formula  symmetry  theory  result
Cr2F7  Imma  r2SCAN  largest atomic moment 2.36 μB; magnetisation 0.00 T; lead of parallel spins over the best other order -21 meV per magnetic atom
Be2Fe5P  I4/mmm, tetragonal  r2SCAN  largest atomic moment 2.53 μB; magnetisation 1.58 T; size of the spin polarisation at Fermi level 20 %; lead of parallel spins over the best other order 64 meV per magnetic atom